DFT results

According to SevenNet-l3i5 (machine-learned potential), TiMoP2 in Imm2 has an E_f of -1.0 eV/atom. According to DFT-PBEsol, VWO4 in Pc (remark: doubtful: it includes the strain energy of another functional's geometry) has an E_f of -2.2 eV/atom. At the PET-MAD-S 1.6 (machine-learned potential) level, ordered Ta0.5Nb0.5C in P-6m2 shows an E_f of -0.3 eV/atom. At the DFT-PBE level, Ti2NbVSi8 in Pmm2 shows an E_f of -0.5 eV/atom. When Ga2O3 (C2/m) is measured, the formation enthalpy is -1091 kJ/mol, or -2.261 eV/atom. At the DFT-PBEsol level, β-Ga2O3 shows an E_f of -1.9 eV/atom. At the DFT-PBE level, Cd3Ga2SnO8 in Cm (remark: doubtful: it includes the strain energy of another functional's geometry) shows an E_f of -1.4 eV/atom. According to PBE+D3(BJ), a sheet of WMo3Se2Te6 in Pm (1 layer) has an E_f of -0.2 eV/atom. In the lab, Ta2O5 (phase not stated) shows a formation enthalpy of -2090 kJ/mol (298 K). According to revPBE, Ta2O5 in Pmmn (remark: doubtful: it includes the strain energy of another functional's geometry) has an E_f of -2.7 eV/atom.